DFT results

harmonic transition-state theory on rev-vdW-DF2 predicts that the reaction between adsorbed cyclo[C(C(CH₂)(CH₃))CHCHC(CH₃)CHCH] and adsorbed O that yields adsorbed cyclo[C(C(CH)(CH₃))CHCHC(CH₃)CHCH] and OH on Ru(101̄1) (remark: this method missed its lab check on barriers) has a log₁₀(k_1/s⁻¹), forward step, per site with θ = 1 for each adsorbed reactant, T = 200 °C of 0.0, a log₁₀(k_1/s⁻¹), forward step, per site with θ = 1 for each adsorbed reactant, T = 300 °C of 2.4, a log₁₀(k_1/s⁻¹), forward step, per site with θ = 1 for each adsorbed reactant, T = 400 °C of 4.0 and a base-10 logarithm of the per-site reverse rate constant in s⁻¹ at 300 °C and unit coverages of 5.0. harmonic transition-state theory on RPBE//rev-vdW-DF2 predicts that SiI(ads) → I(ads) + Si(ads) on Mo(110) with 16.9 Si atoms per nm² preadsorbed (A = 1.12 nm²) (remark: the surface itself rearranges; the barrier may be too high, as the path starts above the reactants' lowest state; the saddle has no imaginary mode on a rigid slab) has a log10 of the forward rate constant in s⁻¹ at 200 °C of 7.9, a log10 of the forward rate constant in s⁻¹ at 300 °C of 8.8 and a log10 of the forward rate constant in s⁻¹ at 400 °C of 9.4.